Q: What does DFT-HSE06 give for the (110) surface plane of Mn2Al in I4/mmm, no. 139 (t_film = 9.7 Å)?
A: The computed band gap is 0.00 eV.

Task: estimate the DFT-r2SCAN result for a (110)-oriented slab of MgInSnBi (thickness ≈ 7 Å, indices referred to the ordered cell, Tl substituted for the outermost In) (remark: doubtful).
Answer: density of states within about 0.2 eV of the Fermi level 0.481 states/eV per atom